Calculated properties

Formula & Symmetry & Case & Method & Remark & Result \\
\hline
monoclinic Cu$_3$Mn$_2$TaO$_6$ & #12 & - & r²SCAN+U+rVV10 & - & volume 12.6 Å³/atom \\
Li2MgSiTe3Se & Pna21 & - & DFT-r2SCAN & - & volume 29.5 Å³/atom \\
monoclinic AlRh$_2$S$_4$(100) & #12 & - & r²SCAN+rVV10 & - & surface energy 0.80 J/m2 \\
chrysoberyl (BeAl$_2$O$_4$) & - & - & DD-r²SCANH & - & excess of the least direct gap over the band gap by DD-r2SCANH 0.00 eV \\
NaNbTe2 & R3m, No. 160 & - & DFT-HSE06 & - & theoretical band gap 0.87 eV \\
trigonal Cs$_5$NiAs$_2$ & #164 & - & DFT-r2SCAN & - & mean surface energy of the equilibrium shape 0.11 J/m²; share of the equilibrium shape on its main form of face 49 %; flatness of the equilibrium shape 1.86; elongation of the equilibrium shape 1; formation energy of a 5 nm particle -0.308 eV per atom \\
Ti3N4 & P-3m1 & - & DFT-r2SCAN & - & magnetic moment 0.00 μB/atom \\
hexagonal GdNb$_4$Se$_8$ & #194 & - & DFT-r2SCAN & - & volume 23.6 Å³/atom \\
SmAgTe2 & P3m1 & - & r²SCAN+rVV10 & 4f moments left out & magnetic moment 0.00 μB/atom \\
Ag & Pmmm & no spin & r²SCAN+rVV10 & - & formation energy 0.11 eV/atom \\
tetragonal Mg$_8$TcSn$_7$Sb$_{16}$ & #81 & - & r²SCAN+rVV10 & - & shear modulus 17 GPa; Young's modulus 45 GPa \\
CrNb5AsTe7 & Pm & - & DFT-r2SCAN & - & density 6.93 g/cm³; energy above competing phases 44 meV/atom; cohesive energy 4.42 eV/atom; states at Fermi level 0.31 per eV per atom \\
KHf6N8 & P2/m & compare: mixture & BEEF-vdW & - & formation energy in BEEF-vdW -1.436 eV per atom; spread of the formation energy over BEEF-vdW's ensemble 0.228 eV per atom; spread of the energy above the mixture of its competing phases 19 meV per atom; share of the ensemble in which it lies below the mixture of its competing phases 2 % \\
cubic Zr$_3$In(310) & #223 & - & DFT-r2SCAN & - & surface energy 1.75 J/m2 \\
tetragonal KCoO$_2$ & #129 & - & DFT-r2SCAN & the magnetic order is undecided & magnetic moment 0.00 μB/atom \\
hexagonal NbMoNi$_3$Si & #186 & - & DFT-r2SCAN & - & formation energy -0.42 eV/atom \\